Simulation summary

Task: estimate the a calculation of effective masses (r²SCAN on HSE06's structure, without spin-orbit coupling) result for Ga2(SeO4)3 (space group R-3).
Answer: electron density-of-states effective mass 0.51 m0, DOS effective mass md* for holes 18.43 m0, average hole effective mass 12.60 m0, smallest splitting between the lowest and next conduction bands near the conduction band minimum 1.80 eV, lightest principal electron mass 0.51 m0 and electron effective mass in the heaviest direction 0.52 m0